DFT results

Ba3(AsO4)2 (R-3m, rhombohedral), Mo(As) by r2SCAN with HSE06 band edges → (1+/0) level relative to the valence band maximum 4.56 eV, (1+/0) level's depth below the conduction band minimum 1.72 eV, (0/1-) level relative to the valence band maximum 5.40 eV, (0/1-) level's depth below the conduction band minimum 0.88 eV
Nb4SiTe4 (110) (Pbam, orthorhombic), Te termination above Te, Te, Te, Te and 2 Nb by r2SCAN+rVV10 → mean of the two principal surface stresses (tension positive) 0.0 N/m
La3MgAlS7 (P6_3, hexagonal), vanadium on the Mg site by r2SCAN with HSE06 band edges (remark: further charges may be stable) → number of unpaired electrons (q = +2) 1, number of unpaired electrons (q = +1) 2, number of unpaired electrons (q = 0) 3
Sr3Ta6Si4O26 (P-62m, hexagonal), Ta(Si) by DD-RSH-CAM (remark: further charges may be stable) → (1+/0) level relative to the valence band maximum 6.03 eV, (1+/0) level's depth below the conduction band minimum 0.34 eV
Li4UO5 (I4/m, tetragonal), Mg(Li) by r2SCAN with HSE06 band edges → full width at half maximum of the emission band at 300 K for hole capture at charge 0 0.49 eV
cubic Laves phase UAl2 by DFT-r2SCAN → formation energy per atom -0.27 eV atom⁻¹; vs observed: formation enthalpy -92.3 kJ/mol (C15, 298 K)
Al3O3N (R-3m, rhombohedral), Si(Al), defect on 9d at 0.5, 0, 0.5, under the growth conditions where it forms most easily by r2SCAN with HSE06 band edges (remark: further charges may be stable) → formation energy in the +1 charge state with the Fermi level at the valence band maximum -2.33 eV, formation energy in the -1 charge state with the Fermi level at the valence band maximum 8.93 eV
w-AlN, N(i)–Sc(Al) center by DFT-HSE06 → binding energy E_b for Fermi level at the valence band maximum (isolated defects minus complex) 0.04 eV, binding energy E_b for Fermi level in the middle of the gap (isolated defects minus complex) 0.68 eV, binding energy E_b for Fermi level at the conduction band minimum (isolated defects minus complex) 0.87 eV, binding energy E_b for neutral defects (isolated defects minus complex) 0.57 eV
K2MoOCl5 (011) (Pnma, orthorhombic), KCl termination above Cl and OCl, from the bulk band edges by r2SCAN+rVV10 → EA 4.21 eV
wurtzite BeTe, Vac(Be), defect formation energy minimized over growth conditions by r2SCAN with HSE06 band edges → formation energy in the +2 charge state with the Fermi level at the valence band maximum 2.95 eV, formation energy in the 0 charge state with the Fermi level at the valence band maximum 2.17 eV, formation energy in the -1 charge state with the Fermi level at the valence band maximum 2.32 eV, formation energy in the -2 charge state with the Fermi level at the valence band maximum 2.93 eV
Bi6SiTe10 (R-3m), Te vacancy, site 6c at 0 0 0.18, in the growth that favours it most by r2SCAN+rVV10 with HSE06 band edges (remark: further charges may be stable; By its imaginary polar vibration the perfect crystal would distort at 0 K, and these numbers are for the undistorted form) → formation energy in the +2 charge state with the Fermi level at the valence band maximum 0.94 eV, formation energy in the +1 charge state with the Fermi level at the valence band maximum 1.12 eV, formation energy in the 0 charge state with the Fermi level at the valence band maximum 1.33 eV, formation energy in the -2 charge state with the Fermi level at the valence band maximum 2.82 eV
Mg5CrS6 (131) (C2/m, monoclinic), Mg5CrS6 termination above Mg5CrS6 by DFT-r2SCAN → mean of the two principal surface stresses (tension positive) 1.8 N/m